Computed values

crystal & space group & case & functional & remark & result & measured \\
\hline
zinc-blende GaSb & F-43m & +1.5% biaxial strain parallel to (110) & r²SCAN+D4 & - & calculated VBM–CBM gap 0.2 eV & unstrained GaSb (zinc-blende, F-43m): band gap = 0.68 eV (direct) \\
ScGaAu2O6 & P2/m & - & HISS+SOC & - & calculated direct band gap 3.664 eV & - \\
rhombohedral lithium chloride LiCl₃ & R-3m & - & LDA & - & E_form -1.1 eV atom⁻¹ & - \\
tetragonal titanium selenide TiSe₂ & P4₂/mnm & - & r²SCAN & - & D_calc 5.008 g/cm3; mean distance to the closest neighbouring atom 2.492 Å; lattice constant a 6.184 Å; lattice constant c 3.568 Å; mean Se-site bond distance (CN = 3) 2.539 Å & TiSe2 (hexagonal, P-3m1): density = 5.26 g/cm³ \\
tetragonal InGa₂P₂As & I-4m2 & under 0.5 GPa pressure & PBEsol & - & volume 22 Å3/atom & - \\
cubic intermetallic Au₇Rh & Fm-3m & - & PBEsol & - & density of electronic states g(E) within roughly 0.2 eV on either side of the Fermi level 0.547 states/eV per atom & - \\
monoclinic ordered ZnTe₀.₂₅Se₀.₇₅ & Cm & - & PBEsol & - & bulk modulus 28 GPa & - \\
BeCu2SnTe4 & I-42m & - & HSE06 & doubtful & calculated direct band gap 0.486 eV & - \\
orthorhombic iridium chromium gallium oxide Ir₂CrGaO₈ & Immm & - & r²SCAN & - & net spin moment 0.1 μB per atom & - \\
tetragonal ordered Au₂AgZn₀.₅Cd₀.₅ & I4/mmm & uniaxial strain ε = +3% along [110] & PET-MAD-S 1.6 (machine-learned potential) & - & E_strain 1.416 meV per atom; tension-positive uniaxial stress 0.720 GPa & - \\
rhombohedral scandium vanadium oxide ScV₃O₆ & R3 & - & r²SCAN & - & net spin moment 0.6 μB per atom & - \\
Ba2Rh2Zn & R-3m & -1.6% biaxial strain in the (0001) plane & PET-OMat-S (machine-learned potential) & without LO-TO splitting & highest-frequency Γ mode without LO–TO splitting 219 cm⁻¹ & - \\